triclinic NiMn2VO6 (P1, triclinic)
functional: r²SCAN+U
mean atomic volume: 10.0 Å³/atom

monoclinic CsCrCl3 (Cc, monoclinic)
functional: a study of an altermagnet's splitting in HSE06 (with r²SCAN+U+rVV10's k-mesh correction)
HSE06-calculated average altermagnetic (AM) splitting of opposite-spin bands: 0.046 eV

tetragonal CaLaRe4Si4C2 (P4/mmm, tetragonal)
functional: r2SCAN
calculated band gap E_g: 0.00 eV

FeCoAl2 (I4/mmm)
functional: r2SCAN
shear modulus μ: 110.8 GPa
modulus of elasticity: 269 GPa

orthorhombic La3Rh5B3 (Pmm2, orthorhombic)
functional: r2SCAN
mismatch between the occupied Rh d states and those of Cu: 0.30 eV

tetragonal CdFeMo2O8 (I-4, tetragonal)
functional: r²SCAN+U
E_form: -1.81 eV atom⁻¹

MnAg4 (P-3m1)
functional: PBE
magnetization M: 0.00 μ_B/atom

rhombohedral LiMnPO4·6H2O (R3, rhombohedral), compare: mixture
functional: RPBE against the same mixture
RPBE formation energy with respect to the mixture of competing phases: 43 meV atom⁻¹

rhombohedral SrPd2Hg (R-3m, rhombohedral)
functional: r2SCAN
shear modulus μ: 31 GPa
modulus of elasticity: 82 GPa

cubic LiRhPtGa (F-43m, cubic)
functional: r2SCAN
E_form: -0.73 eV atom⁻¹

cubic Sr2SbI (Fd-3m, cubic)
functional: HSE06
calculated band gap E_g: 1.70 eV

hexagonal BaGa(BO3)F2 (P63/m, hexagonal)
functional: r²SCAN+rVV10
magnetization M: 0.00 μ_B/atom